AgBiSbAs5P8 (Pnma) was studied in r²SCAN, where its formation energy per atom equals 0.0 eV per atom.